DFT results

- Ni5CuGa2 (space group Pbam): r2SCAN magnetic moment per atom 0.10 μ_B/atom
- AgOsCl2F6 (space group Cmmm): r²SCAN+rVV10 magnetic moment per atom 0.30 μ_B/atom
- FeAs (space group P63/mmc): r2SCAN magnetic moment per atom 0.00 μ_B/atom
- CrRh2Te4 (space group C2/m): r2SCAN magnetic moment per atom 0.00 μ_B/atom
- Li2PaPuCl8 (space group P-1): r²SCAN+U magnetic moment per atom 0.58 μ_B/atom
- Rb3PdF6 (space group P21/c): r2SCAN magnetic moment per atom 0.00 μ_B/atom
- Rb2InPuBr6 (space group P21/c): r²SCAN+U magnetic moment per atom 0.50 μ_B/atom
- Ba2LuCrO6 (space group Fm-3m): r²SCAN+U magnetic moment per atom 0.10 μ_B/atom
- CaFeRuB2 (space group I-4m2): r2SCAN magnetic moment per atom 0.39 μ_B/atom
- Ti5Pd4Cu (space group Pmmm): r2SCAN magnetic moment per atom 0.00 μ_B/atom
- EuGa2O(BO3)2 (space group C2): r2SCAN magnetic moment per atom 0.58 μ_B/atom
- CsGdSiS4 (space group P212121): r²SCAN+rVV10 magnetic moment per atom 0.00 μ_B/atom
- Cr2NiRh6 (space group Fmmm): r2SCAN magnetic moment per atom 0.22 μ_B/atom
- PtAuF6 (space group P-1): r2SCAN magnetic moment per atom 0.00 μ_B/atom
- Y3VFe8 (space group R3m): r2SCAN magnetic moment per atom 1.15 μ_B/atom
- Rb4NaCr3Br12 (space group Im-3m): r²SCAN+U+rVV10 magnetic moment per atom 0.55 μ_B/atom